When tin dioxide (SnO2) [No. 205] (same cell size and shape as PbO2) is calculated with revM11, the calculated bandgap is 6.07 eV. As measured, unstrained SnO2 (phase not stated) has a band gap of 3.6 eV (macroscopic bulk). We ran r2SCAN meta-GGA on Au2Ge2BiSb [No. 6] (uniaxially strained by -1% along [001]) and found that its a is 5.034 Å, its theoretical density is 10.62 g cm⁻³, its average nearest-neighbour interatomic distance is 2.693 Å, its distance from germanium to the closest atom in its first coordination shell is 2.600 Å and its distance from Ge to its farthest first-shell neighbor is 2.659 Å. When In3Al4P7 [No. 160] (same cell size and shape as In3Al4As7) is calculated with r2SCAN meta-GGA, the calculated Eg^dir is 1.547 eV. We ran DFT (PBEsol) on Ca2AsI [No. 166] and found that its arithmetic mean of the Voigt and Reuss shear moduli is 21.15 GPa, its Young's modulus (Voigt–Reuss–Hill average) is 52.54 GPa, its elastic stiffness coefficient c11 is 69.73 GPa, its elastic stiffness coefficient c12 is 20.18 GPa and its elastic stiffness coefficient c13 is 19.22 GPa. We ran vdW-DF-cx on InAlN2 [P3m1] (+1.5% uniaxial strain along [0001], other dimensions held) and found that its hole conductivity effective mass (directional harmonic mean) is 0.384 m0. We ran MACE-MPA-0+D3(BJ) (machine-learned potential) on PbCd3Se3Te [No. 25] (+3% biaxial strain in (010), no Poisson relaxation) and found that its elastic strain energy is 14.48 meV atom⁻¹ and its direction-averaged in-plane stress σip (positive for tension) is 2.217 GPa. When AlB3N4 [No. 115] (under an applied pressure of 12 GPa) is calculated with r2SCAN meta-GGA, the frequency of the lowest Γ-point optical mode (negative values denote imaginary frequencies) is 295.0 1/cm, the orientation-averaged phonon thermal conductivity at 300 K is 281.5 W/(m K), the basal-plane (⊥ c) lattice thermal conductivity at T = 300 K is 329.6 W/(m K), the phonon thermal conductivity along the c-axis at 300 K is 185.4 W/(m K) and the average lattice thermal conductivity of the isotopically pure crystal at 300 K is 316.5 W/(m K). We ran AM05 on CsRb3Br3I [Amm2] (remark: doubtful) and found that its hole conductivity effective mass (directional harmonic mean) is 1.868 m0. When Ni3CuSi2 [No. 191] is calculated with MACE-MPA-0 (machine-learned potential), the elastic stiffness coefficient c44 is 64.63 GPa, the Poisson's ratio (Hill) is 0.285, the aggregate compressional wave velocity VP is 6.326 km/s, the speed of sound (shear waves, polycrystal) is 3.469 km/s and the elastic Debye temperature θD is 487.8 K. We ran MS0 on Mg2TaAlB8 [P6/mmm] and found that its mean atomic volume is 9.1 Å³/atom. We ran r2SCAN meta-GGA on RhZnSn [No. 216] (same cell size and shape as AgZnSn) and found that its average nearest-neighbour interatomic distance is 2.747 Å and its average Rh-site bond length (8 nearest neighbors) is 2.747 Å. We ran r2SCAN meta-GGA on ScIn4N5 [I-4m2] and found that its mean atomic volume is 15.4 Å³/atom.